Calculations on a C atom (in C2H5O; bonded to 2 H, O and C) of reacted Si(OEt)4 (split into C6H15O3Si (on Si) and C2H5O (on Si)) on Si(100)-p(2×2) (clean, buckled dimers) (coverage = 0.85/nm2) with r2SCAN+rVV10 (remark: other products may be lower) yield a shortest bond length C-H of 1.09 Å, a longest bond length C-H of 1.10 Å, a bond length C-O of 1.42 Å, a bond length C-C of 1.51 Å and a height above the adsorbate-free surface's top heavy atom of 2.0 Å. With r2SCAN+rVV10, we obtain for one Cu atom adsorbed on two Au monolayers grown pseudomorphically on Ru(0001) (remark: the added element's arrangement is assumed) a distance to the nearest Au atom (at its lowest site) of 2.50 Å, a height above the clean surface's outermost atom (at its lowest site) of 1.83 Å, a Bader charge (at its lowest site) of 0.36 e and a magnitude of its Hirshfeld spin moment (at its lowest site) of 0.00 μB. With DFT (r2SCAN), we obtain for wurtzite AlN doped with 16.7% La on the cation sites ((0001) film, -3% biaxial strain, one Al<sub>40</sub>La<sub>8</sub>N<sub>48</sub> SQS) (remark: not checked against measurements) a lattice constant a of 3.153 Å and a lattice constant c of 5.304 Å. With ωB97M-V//ωB97X-D3(BJ), we obtain for the dissociation of ZnH(CF<sub>3</sub>) into Zn(CF<sub>3</sub>) and H in the gas phase (remark: not checked against measurements) a bond dissociation energy at 0 K of 3.38 eV. With rev-vdW-DF2, we obtain for *TiNBr<sub>2</sub> → *TiNBr + *Br on the N/Ti-terminated TiN(100) facet (remark: the saddle has no imaginary mode on a rigid slab) a Ti-Br distance in the transition state (breaking bond) of 4.27 Å, a net Bader charge on the adsorbate in the transition state of -0.92 e and a zero-point correction to the forward barrier of -0.02 eV. With PBE0-D3(BJ)//ωB97X-D3(BJ), we obtain for the ionizing electron–PtO(OH)<sub>2</sub> collision producing PtO(OH) + OH⁺ + 2e in the gas phase (remark: not checked against measurements) a thermochemical threshold energy at 0 K of 15.16 eV. Calculations on N on O's site in amorphous In-Ga-Zn oxide (In:Ga:Zn = 2:3:1) (at an O site originally bonded to Ga at 1.95 Å, Ga at 2.12 Å, In at 2.13 Å, In at 2.30 Å, Fermi level at the conduction band minimum, against ½N2 and ½O2) with HSE06 (relaxed in HSE06) (remark: a learned potential made the glass; not checked against measurements, and a related check on crystals missed; one site in one model) yield a formation energy (charge +1) of 5.60 eV, a formation energy (charge 0) of 4.80 eV and a formation energy (charge -1) of 3.55 eV. With DFT (r2SCAN), we obtain for calcium nickel nitride (space group P4<sub>2</sub>/mmc, no. 131) (remark: not checked against measurements) a product ρλ of resistivity and mean free path (constant mean free path, along a) of 9.44 ×10⁻¹⁶ Ω m², a product ρλ of resistivity and mean free path (constant mean free path, along c) of 342 ×10⁻¹⁶ Ω m² and a product ρλ of resistivity and mean free path (constant mean free path, averaged over directions) of 14.0 ×10⁻¹⁶ Ω m². Calculations on an In atom (with a share of the trapped electrons; neighbours O at 1.99, 2.20 and 2.21 Å; nearest metal Zn at 2.53 Å; 4.02 Å from the defect) at interstitial H (charge -1; as a hydroxyl; nearest metals Zn at 2.1 Å, Ga at 2.3 Å, Ga at 2.5 Å, In at 2.9 Å and In at 3.2 Å) in a-InGaZnO<sub>4</sub> model prepared by cooling at 270 K/ps with DFT (r2SCAN) (remark: a learned potential made the glass; metals trap two of the electrons, and in HSE06 such forms are almost never as stable as charge +1; includes a lasting rearrangement of the glass) yield a gain of s electrons in the atom's sphere (relative to the same atom without the defect) of 0.16. Calculations on Ce-doped tetragonal ZrO<sub>2</sub> (P42/nmc) with 3.12% of the cation sites substituted (zero stress, one Zr<sub>31</sub>CeO<sub>64</sub> special quasirandom structure (SQS)) with HSE06 on r2SCAN+rVV10 geometries (remark: not checked against measurements) yield a calculated band gap (counting any defect levels) of 4.35 eV. Calculations on the product complex of the gas-phase ligand exchange Ti(N(CH3)2)4 + AlH3 → TiH(N(CH3)2)3 + AlH2(N(CH3)2) (spin-zero state) with PBE0-D3(BJ)//ωB97X-D3(BJ) (remark: not checked against measurements) yield an enthalpy at 298 K relative to the separated reactants of -147.3 kJ/mol. Calculations on an O atom (bonded to 3 In; 2.93 Å from the defect) at an O vacancy holding one H (charge +1; as H on metal; the missing O was bonded to 4 In; nearest metals In at 2.0 Å, In at 2.4 Å, In at 2.5 Å, In at 2.6 Å and In at 3.2 Å) in amorphous ternary oxide containing indium and gallium in a mole ratio of 3 to 1 with DFT (r2SCAN) (remark: not checked against measurements; a learned potential made the glass; without the cell's charged background, about 0.2 eV higher per unit of positive charge; with the core hole its sign may differ) yield an initial-state O 1s binding-energy shift (relative to its element's mean in the defect-free film) of -0.25 eV and an initial-state O 1s binding-energy shift (relative to the same atom without the defect) of 0.02 eV. With r2SCAN+rVV10, we obtain for the reaction SiHCl3(g) → SiHCl2* + Cl* (dissociative adsorption) at two neighbouring top atoms (bare C and bare C) on 4H-SiC(000-1) that is otherwise covered with H (slab model with a 0.98 nm² lateral cell) (remark: its electronic state is in doubt) a zero-point correction to the activation barrier (from the adsorbed state) of -0.03 eV and a zero-point correction to the transition-state energy (relative to the separated reactants) of -0.02 eV. With r2SCAN with semicore states, we obtain for an O atom (bonded to 2 In and 2 Zn at 1.94 to 2.33 Å) in amorphous In-Ga-Zn oxide (In:Ga:Zn = 2:1:2) (defect-free, quenched sample 4) (remark: such values missed their lab check; a learned potential made the glass) a quadrupole coupling C_Q of ¹⁷O of 3.33 MHz. Calculations on O at the grain boundary of a Σ3 (112)[1-10] symmetric tilt bicrystal of fcc Rh (interstitial occupancy, solute areal density of 1.41×10¹⁴ cm⁻²) with LAK + Landauer transport (remark: the same calculation in r2SCAN missed its lab check on pure metals' clean boundaries; the functionals differ widely on the added resistance; may not be converged) yield a specific resistance added to the clean boundary's of 0.013 fΩ m², a specific resistance of 0.360 fΩ m², a mean electron reflection probability of 45.7 % and a Landauer conductance per area of 1.268 ×10¹⁵ S/m². With BEEF-vdW on rescaled rev-vdW-DF2 geometries, we obtain for Mg-substituted Cu(111) (one host atom replaced in the top layer) (remark: the same calculation in rev-vdW-DF2 missed its lab check on pure metals) a substitution energy (Mg taken from solid Mg, Cu returned to solid Cu) of -0.50 eV and a segregation energy (from the like site 4.1 Å deep, negative if this site is favored) of -0.37 eV. Calculations on the gas-phase reaction AlMe3 + NH3 → AlMe2(NH2) + CH4 with PBE0-D3(BJ) yield a magnitude of the transition state's imaginary frequency of 1417 cm-1, a N-H distance in the transition state (breaking bond) of 1.333 Å, a Al-C distance in the transition state (breaking bond) of 2.182 Å, a C-H distance in the transition state (forming bond) of 1.427 Å and a Al-N distance in the transition state (forming bond) of 1.920 Å. With r2SCAN on HSE06 geometries, we obtain for a N<sub>O</sub>-Mg<sub>Si</sub> pair in low quartz (silica) (charge +1, spin 1, about C1 symmetry, nucleus: Si with 4 O at 1.59 to 1.83 Å, 2.92 Å from the atom with the most spin) (remark: the isotropic part lacks core polarization) an isotropic ²⁹Si hyperfine coupling a of -16.0 MHz and an axial ²⁹Si hyperfine coupling b (A∥ = a + 2b) of -1.85 MHz. With DFT (r2SCAN), we obtain for an O atom (bonded to 4 Zn; 2.94 Å from the defect) at an O vacancy holding one H (charge +1; as H on metal; the missing O was bonded to 4 Zn; nearest metals Zn at 1.7 Å, Zn at 2.1 Å, Zn at 2.7 Å, Zn at 2.7 Å and Ga at 3.2 Å) in amorphous ternary oxide containing gallium and zinc in a mole ratio of 1 to 5 (remark: such values missed their lab check; a learned potential made the glass) a quadrupole coupling C_Q of ¹⁷O of 2.00 MHz and a field-gradient asymmetry η of 0.85. With PBE0-D3(BJ)//ωB97X-D3(BJ), we obtain for CF<sub>3</sub>⁻ formation from CF<sub>3</sub>CF<sub>2</sub>CH<sub>3</sub> by gas-phase DEA with loss of neutral CH<sub>3</sub>CF<sub>2</sub> (parent molecule: 1,1,1,2,2-pentafluoropropane) (remark: not checked against measurements) a thermochemical threshold energy at 0 K of 2.34 eV. With rev-vdW-DF2, we obtain for the reaction Ir(cyclo[CCHCHCHCH])* → Ir* + cyclo[CCHCHCHCH]* on Ir(111) (remark: this method missed its lab check) an activation barrier from the adsorbed reactant of 1.00 eV. Calculations on the aqueous cleavage of the Si-O bond of Si(OH)3-OZr(OH)3 (a cluster model of a silicate of Zr) by HF with H3O⁺ (3 further explicit waters, etchant at 1 mol/L, its parts already together, associative path) with r2SCAN-D4/SMD//B3LYP-D4 (remark: this method missed its lab check; includes the metal's uptake of water; the metal may hold too few waters; forms with a further bridge, which can be much lower, were left out) yield a Gibbs energy of the product complex relative to the separated reactants (25 °C) of -63.5 kJ/mol. Calculations on the 2nd Si-N scission intermediate (Si nitride model cluster: Si(OH)<sub>2</sub>F-NHSiH<sub>3</sub>, etching species: OH⁻, solvent: water) (3 further explicit waters, etchant at 1 mol/L, associative path; at this point: adduct) with B3LYP-D4/C-PCM yield a Si-N distance (bond to the leaving group) of 2.038 Å. With optB88-vdW//r2SCAN+rVV10, we obtain for the reaction [C7H5O2]* + HfCl4 → Cl* + [C7H5O2]HfCl3 at a full inhibitor layer of benzoic acid (bound by PhCOOH + NH2* → C7H5O2* + NH3; 4.3 per nm²) on amorphous Si3N4 with 4.3 NH2 and 4.3 NH per nm² (1.16 nm² cell) (remark: not checked against measurements; its edge-sharing tetrahedra may be unusually reactive; one patch of a glass that a learned potential made; the slab has a lower form) a reaction energy (from the separated reactants to the adsorbed products) of 0.65 eV and a reaction energy (from the separated reactants to the separated products) of 0.52 eV. Calculations on the aqueous oxidation of the Si-Si bond of Si(GeH3)(SiH3)(OH)-SiH3 (a cluster model of SiGe) by peracetic acid (3 further explicit waters, etchant at 1 mol/L, multistep oxidation) with PBE0-D3(BJ)/SMD//B3LYP-D4 (remark: this method missed its lab check) yield a Gibbs energy barrier at 25 °C (largest rise from the reactants or any minimum reached first) of 82.7 kJ/mol and a log10 of the Eyring rate per bond in s⁻¹ (25 °C, 1 mol/L of etchant) of -1.7. With B2GP-PLYP-D3(BJ)//ωB97X-D3(BJ), we obtain for the ionizing electron–CH<sub>2</sub>FCH<sub>2</sub> collision producing CH<sub>2</sub>F + CH<sub>2</sub>⁺ + 2e in the gas phase (parent molecule: 2-fluoroethyl radical) (remark: not checked against measurements) a thermochemical threshold energy at 0 K of 14.48 eV. With PBEsol on r2SCAN geometries, we obtain for vacancy-mediated Ru diffusion in ditungsten carbide (space group P-31m, no. 162) (substituting for W, as a complex with a vacant W site) (remark: the same calculation in r2SCAN missed its lab check) an activation energy of diffusion at a fixed vacancy concentration of 2.60 eV. With RPBE, we obtain for the bcc W(110) / Os2Al3-type Ru2Al3(110) junction (listed from the bottom up, matched at 13:3 surface cells, strained by up to 2%, each crystal's close-packed rows turned from the last one's by 1°) (remark: the same calculation in r2SCAN missed its lab check; an idealized interface) a work of adhesion (between the lower W and the upper Ru2Al3) of 3.81 J/m². Calculations on the aqueous conversion of [Mn(OH)4(H2O)2]⁻ (octahedral, quintet) to [Mn(OH)4]⁻ (square planar, quintet) (reaction balanced with liquid water) with ωB97M-V/SMD//B3LYP-D4 with no outer waters (remark: not checked against measurements; a structure keeps a stray imaginary mode) yield a standard Gibbs energy change at 25 °C of -0.9 kJ/mol. With r2SCAN-D4//ωB97X-D3(BJ), we obtain for gas-phase ligand exchange between SiHCl<sub>3</sub> and BCl<sub>3</sub> to form SiCl<sub>4</sub> and BHCl<sub>2</sub> (remark: not checked against measurements) an activation enthalpy at 298 K (from separated reactants, singlet path) of 107.0 kJ/mol. Calculations on an isolated pair of neutral Ag and Pb atoms (lowest electronic state found, classical scattering by the repulsive part of the potential, by centre-of-mass energy) with scalar-relativistic Hartree-Fock (remark: not checked against measurements) yield a momentum-transfer cross section (at 100 eV) of 5.87 Å², a momentum-transfer cross section (at 300 eV) of 3.87 Å², a momentum-transfer cross section (at 1000 eV) of 2.22 Å² and a momentum-transfer cross section (at 3000 eV) of 1.24 Å². With r2SCAN + T-matrix and Boltzmann transport, we obtain for P<sub>N</sub> in wurtzite gallium nitride (space group P6<sub>3</sub>mc, no. 186) (charge state 0, defect concentration 1×10²⁰ cm⁻³, orientational average) (remark: this method missed its lab check) a lattice thermal conductivity at 300 K (free paths limited by boundaries to 20 nm) of 17.8 W/(m K), a lattice thermal conductivity at 300 K (free paths limited by boundaries to 100 nm) of 43.1 W/(m K) and a lattice thermal conductivity at 300 K (free paths limited by boundaries to 1000 nm) of 93.0 W/(m K).